{"formula": "R-3c AlF3 (01-12) on a Fd-3m ZnAl2S4 (100) substrate", "xc": "r2SCAN+rVV10 with HSE06 band edges", "valence offset (film less substrate) [eV]": -4.59, "conduction offset (film less substrate) [eV]": 2.75}
{"formula": "P63mc InN (11-20) on a Pm-3m KZnF3 (110) substrate", "xc": "r2SCAN+rVV10 with HSE06 band edges", "valence offset (film less substrate) [eV]": 2.38, "conduction offset (film less substrate) [eV]": -3.31}
{"formula": "Fm-3m CaF2(111) on Pnma Ca3AsN(110), fit 3", "xc": "r2SCAN+rVV10 with HSE06 band edges", "valence offset (film less substrate) [eV]": -7.49, "conduction offset (film less substrate) [eV]": 0.373}
{"formula": "Fm-3m NaBr (110) on a P4/mmm K2PtCl4 (001) substrate, fit 2", "xc": "r2SCAN+rVV10 with HSE06 band edges", "valence offset (film less substrate) [eV]": -0.951, "conduction offset (film less substrate) [eV]": 1.32}
{"formula": "P41212 SiO2 (100) on a R-3m KLuS2 (10-14) substrate", "xc": "r2SCAN+rVV10 with HSE06 band edges", "valence offset (film less substrate) [eV]": -2.62, "conduction offset (film less substrate) [eV]": 1.66}
{"formula": "F-43m ZnS (110) on a Cc Ga2Se3 (010) substrate", "xc": "r2SCAN+rVV10 with HSE06 band edges", "valence offset (film less substrate) [eV]": -0.415, "conduction offset (film less substrate) [eV]": 0.933}
{"formula": "Fm-3m SrCl2 (111) on a R-3m GeSb2Te4 (0001) substrate, fit 2", "xc": "r2SCAN+rVV10 with HSE06 band edges", "valence offset (film less substrate) [eV]": -3.44, "conduction offset (film less substrate) [eV]": 2.98}
{"formula": "F-43m CdS(110) on Pnma SrZrO3(001)", "xc": "r2SCAN+rVV10 with HSE06 band edges", "valence offset (film less substrate) [eV]": 1.29, "conduction offset (film less substrate) [eV]": -1.90}
{"formula": "Fm-3m BaTe (100) on an I-42m Zr3GeO8 (001) substrate", "xc": "r2SCAN+rVV10 with HSE06 band edges", "valence offset (film less substrate) [eV]": 3.26, "conduction offset (film less substrate) [eV]": -0.413}
{"formula": "Fm-3m CaF2 (110) on a Cc Cu2GeSe3 (010) substrate", "xc": "r2SCAN+rVV10 with HSE06 band edges", "valence offset (film less substrate) [eV]": -5.54, "conduction offset (film less substrate) [eV]": 3.47}
{"formula": "P4mm BaTiO3 (100) on a F-43m ZnSe (100) substrate, fit 2", "xc": "r2SCAN+rVV10 with HSE06 band edges", "valence offset (film less substrate) [eV]": -1.70, "conduction offset (film less substrate) [eV]": -0.762}
{"formula": "F-43m CdS(100) on Pa-3 RuSe2(100)", "xc": "r2SCAN+rVV10 with HSE06 band edges", "valence offset (film less substrate) [eV]": -0.798, "conduction offset (film less substrate) [eV]": 0.0855}
{"formula": "P21/c ZrO2(110) on C2/c CaAl4O7(110)", "xc": "r2SCAN+rVV10 with HSE06 band edges", "valence offset (film less substrate) [eV]": 0.544, "conduction offset (film less substrate) [eV]": -0.134}
{"formula": "P63mc PbI2(0001) [4H polytype] on P4/nmm SnO(001)", "xc": "r2SCAN+rVV10 with HSE06 band edges", "valence offset (film less substrate) [eV]": -2.13, "conduction offset (film less substrate) [eV]": -0.169}
{"formula": "R-3c Al2O3(01-12) on Cmc21 Ge2ON2(010)", "xc": "r2SCAN+rVV10 with HSE06 band edges", "valence offset (film less substrate) [eV]": -0.951, "conduction offset (film less substrate) [eV]": 2.79}
{"formula": "P4/nmm LaOBr(001) on Cmcm SnSe(010)", "xc": "r2SCAN+rVV10 with HSE06 band edges", "valence offset (film less substrate) [eV]": -3.48, "conduction offset (film less substrate) [eV]": 1.05}
{"formula": "P21/c La2Si2O7 (011) on a Pm-3m LaAlO3 (110) substrate", "xc": "r2SCAN+rVV10 with HSE06 band edges", "valence offset (film less substrate) [eV]": -0.926, "conduction offset (film less substrate) [eV]": 1.15}
{"formula": "Fm-3m HfO2(111) on Immm CsS(011)", "xc": "r2SCAN+rVV10 with HSE06 band edges", "valence offset (film less substrate) [eV]": -3.93, "conduction offset (film less substrate) [eV]": -1.20}
{"formula": "Fm-3m NaI(100) on P63/m Ba4Ta2O9(10-12)", "xc": "r2SCAN+rVV10 with HSE06 band edges", "valence offset (film less substrate) [eV]": -0.101, "conduction offset (film less substrate) [eV]": -1.23}
{"formula": "Pnma SrHfO3 (001) on a P21/c LaTaO4 (100) substrate", "xc": "r2SCAN+rVV10 with HSE06 band edges", "valence offset (film less substrate) [eV]": -0.519, "conduction offset (film less substrate) [eV]": 0.225}
{"formula": "Fm-3m LiF (100) on a P63mc ZnS (10-10) [4H polytype] substrate", "xc": "r2SCAN+rVV10 with HSE06 band edges", "valence offset (film less substrate) [eV]": -3.77, "conduction offset (film less substrate) [eV]": 4.64}
{"formula": "Cmce Bi2TeO6 (110) on an I-4 InPS4 (100) substrate", "xc": "r2SCAN+rVV10 with HSE06 band edges", "valence offset (film less substrate) [eV]": 0.0467, "conduction offset (film less substrate) [eV]": -0.453}
{"formula": "P-3m1 SnS2 (0001) on a P42/mmc PtS (110) substrate", "xc": "r2SCAN+rVV10 with HSE06 band edges", "valence offset (film less substrate) [eV]": -1.80, "conduction offset (film less substrate) [eV]": -1.09}
{"formula": "Fm-3m BaSe (100) on a Fm-3m BaS (100) substrate", "xc": "r2SCAN+rVV10 with HSE06 band edges", "valence offset (film less substrate) [eV]": 0.777, "conduction offset (film less substrate) [eV]": 0.379}